r2SCAN predicts that Ti5Mn4Al in P4/mmm has a bare conduction-electron plasma energy Ep of 3.53 eV, a lowest unscreened intraband plasma energy over electric-field directions of 2.20 eV, an energy of the lowest plasmon mode of 16.23 eV, an absorptance averaged over the solar spectrum in the opaque limit of 44 %, a visible transmittance T_vis at a film thickness of 10 nm of 18 % and a width of the photon-energy range with hyperbolic dispersion of 0.00 eV. r2SCAN gives SrCu4Zn8 in I4/mmm a bare conduction-electron plasma energy Ep of 5.43 eV, a lowest unscreened intraband plasma energy over electric-field directions of 5.34 eV, an energy of the lowest plasmon mode of 11.98 eV, a plasmonic FOM (−Re ε/Im ε) at 633 nm of 1.1, an absorptance averaged over the solar spectrum in the opaque limit of 23 % and a visible transmittance T_vis at a film thickness of 10 nm of 27 %. r2SCAN gives HfZr3As2P2 in P3m1 a bare conduction-electron plasma energy Ep of 3.03 eV, a lowest unscreened intraband plasma energy over electric-field directions of 2.35 eV, an energy of the lowest plasmon mode of 18.93 eV, an absorptance averaged over the solar spectrum in the opaque limit of 46 %, a visible transmittance T_vis at a film thickness of 10 nm of 26 % and a width of the photon-energy range with hyperbolic dispersion of 0.00 eV. r2SCAN predicts that La5Sn3Cl in P63/mcm has a bare conduction-electron plasma energy Ep of 1.46 eV, a lowest unscreened intraband plasma energy over electric-field directions of 1.07 eV, an energy of the lowest plasmon mode of 8.02 eV, an absorptance averaged over the solar spectrum in the opaque limit of 55 %, a visible transmittance T_vis at a film thickness of 10 nm of 29 % and a width of the photon-energy range with hyperbolic dispersion of 0.00 eV. r2SCAN gives La2YRh9 in R-3m a bare conduction-electron plasma energy Ep of 3.73 eV, a lowest unscreened intraband plasma energy over electric-field directions of 3.13 eV, an energy of the lowest plasmon mode of 10.28 eV, a plasmonic FOM (−Re ε/Im ε) at 633 nm of 0.28, an absorptance averaged over the solar spectrum in the opaque limit of 35 % and a visible transmittance T_vis at a film thickness of 10 nm of 18 %. r2SCAN gives Ru2ZnSi in Cmcm a bare conduction-electron plasma energy Ep of 4.61 eV, a lowest unscreened intraband plasma energy over electric-field directions of 2.63 eV, an energy of the lowest plasmon mode of 20.62 eV, a plasmonic FOM (−Re ε/Im ε) at 633 nm of 0.05, an absorptance averaged over the solar spectrum in the opaque limit of 42 % and a visible transmittance T_vis at a film thickness of 10 nm of 22 %. r2SCAN predicts that SrCd2Ge2 in I4/mmm has a bare conduction-electron plasma energy Ep of 3.91 eV, a lowest unscreened intraband plasma energy over electric-field directions of 3.67 eV, an energy of the lowest plasmon mode of 10.93 eV, an absorptance averaged over the solar spectrum in the opaque limit of 49 %, a visible transmittance T_vis at a film thickness of 10 nm of 25 % and a width of the photon-energy range with hyperbolic dispersion of 0.00 eV. r2SCAN gives Mg3CuAg2In3 in P-62m a bare conduction-electron plasma energy Ep of 6.11 eV, a lowest unscreened intraband plasma energy over electric-field directions of 5.78 eV, an energy of the lowest plasmon mode of 10.70 eV, a plasmonic FOM (−Re ε/Im ε) at 633 nm of 0.45, an absorptance averaged over the solar spectrum in the opaque limit of 23 % and a visible transmittance T_vis at a film thickness of 10 nm of 12 %.